compound, case, functional, remark, result
amorphous indium zinc oxide with an atomic In:Zn ratio of 2:1, "O atom (bonded to 2 In and 2 Zn; 2.80 Å from the defect) at an O vacancy holding one H (charge +1; as H on metal; the missing O was bonded to 2 In and 2 Zn; nearest metals Zn at 1.8 Å, Zn at 2.0 Å, In at 2.1 Å, In at 3.0 Å and In at 3.7 Å)", r²SCAN, "such values missed their lab check; a learned potential made the glass; includes a lasting rearrangement of the glass; the sign means little, as η is near 1", ¹⁷O quadrupole coupling constant (C_Q) 2.31 MHz; asymmetry η_Q of the quadrupole coupling tensor 0.97
amorphous In-Ga oxide (In:Ga = 1:2), "O atom (bonded to 1 In and 2 Ga; 2.69 Å from the defect) (the lower in coupling of 2 such) at an O vacancy holding one H (charge +1; as H on metal; the missing O was bonded to 3 Ga; nearest metals Ga at 1.9 Å, Ga at 2.3 Å, Ga at 2.7 Å, Ga at 2.9 Å and Ga at 2.9 Å)", HSE06 on r2SCAN geometries, such values missed their lab check; a learned potential made the glass, ¹⁷O quadrupole coupling constant (C_Q) 3.41 MHz